Simulation summary

Compound & Space group & System & Method & Remark & Zr-91 spin-dipolar hyperfine constant A$_{dip}$ (A∥ = A$_{iso}$ + 2A_dip) [MHz] \\
\hline
monoclinic ZrO2 & P21/c & Cl on O's site, charge 0, spin 1/2, on the O site with 3 Zr at a mean 2.09 Å, about C1 symmetry, nucleus: Zr with 7 O at 2.06 to 2.30 Å, 3.3 Å from the atom with the most spin & DD-PBE0 on HSE06 geometries & hardly checked against measurements for such a metal; the orbital term is left out, and may be large; the isotropic part lacks core polarization & -0.76 \\
HZO (HfZrO$_4$) & Pc & point defect Cu$_\text{Hf}$, polar orthorhombic phase, Hf and Zr in alternate (001) planes, charge -1, spin 1, about C1 symmetry, nucleus: Zr with 7 O at 2.04 to 2.28 Å, 3.5 Å from the atom with the most spin & DD-PBE0 on HSE06 geometries & hardly checked against measurements for such a metal; the isotropic part lacks core polarization & -1.47 \\
zirconium silicate (ZrSiO$_4$) & I4$_1$/amd & point defect Va$_\text{Si}$, charge -3, spin 1/2, about Cs symmetry, nucleus: Zr with 8 O at 1.91 to 2.37 Å, 4.52 Å from the atom with the most spin & DD-PBE0 on HSE06 geometries & this charge is never the stable one; the isotropic part lacks core polarization & -0.54 \\
alpha-quartz silica & P3$_2$21 & Va$_\text{O}$–Zr$_\text{Si}$ complex, charge -1, spin 1/2, about C1 symmetry, nucleus: Zr with 3 O at 1.98 to 2.01 Å, part of the defect and with the most spin & PBEsol on HSE06 geometries & hardly checked against measurements for such a metal; the orbital term is left out, and may be large; the isotropic part lacks core polarization & 21.7 \\